Calculated properties

| crystal | method | remark | result |
|---|---|---|---|
| amorphous Ga65In27Zn8 oxide | r2SCAN+rVV10 | a learned potential made the glass; this method failed its lab check; its conductivities tend to be low | vibrational thermal conductivity at 600 K in the Allen–Feldman model 0.950 W/m·K |
| amorphous ZrO2-HfO2-La2O3-TiO2 (30.5 mol% HfO2, 24.9 mol% TiO2 and 13 mol% La2O3, balance ZrO2) | r2SCAN+rVV10 | a learned potential made the glass; this method failed its lab check; its conductivities tend to be low | vibrational thermal conductivity at 600 K in the Allen–Feldman model 1.00 W/m·K |
| amorphous Ge44Se33Si23 | r2SCAN+rVV10 | a learned potential made the glass; this method failed its lab check; its conductivities tend to be low | vibrational thermal conductivity at 100 K in the Allen–Feldman model 0.209 W/m·K; vibrational thermal conductivity at 150 K in the Allen–Feldman model 0.230 W/m·K; vibrational thermal conductivity at 200 K in the Allen–Feldman model 0.240 W/m·K; vibrational thermal conductivity at 250 K in the Allen–Feldman model 0.245 W/m·K; vibrational thermal conductivity at 400 K in the Allen–Feldman model 0.251 W/m·K; vibrational thermal conductivity at 500 K in the Allen–Feldman model 0.252 W/m·K |
| amorphous Ta80Y14Zr6 oxide | r2SCAN+rVV10 | a learned potential made the glass; this method failed its lab check; its conductivities tend to be low | vibrational thermal conductivity at 600 K in the Allen–Feldman model 0.797 W/m·K |